{"formula": "Tl2SiSe3", "sg": "P-1", "case": "Se-site I (site 3 of 3), 5.56% I substitution", "xc": "DFT (r2SCAN)", "remark": "doubtful: the cells may differ in a second way, such as a distortion that only some of them made, so their differences needn't come from the stated change", "average nearest-neighbor distance at the 2-coordinate dopant site [Å]": 2.870}
{"formula": "lead scandium tantalate", "sg": "Pmm2", "case": "O-site Cl (site 3 of 5), 16.7% Cl substitution", "xc": "DFT (r2SCAN)", "average nearest-neighbor distance at the 2-coordinate dopant site [Å]": 2.855, "atomic volume change ΔΩ/Ω_0 [%]": 24.22}